Calculated properties

rev-vdW-DF2 predicts that the reaction HCOOH* → CHOH* + O* on Ru(0001) precovered with 1.3 hfac per nm² (1.59 nm² cell, hfac: hexafluoroacetylacetonate) (remark: this method missed its lab check on clean surfaces' barriers; an adsorbed state may be short-lived) has an activation barrier relative to the adsorbed reactant of 0.93 eV.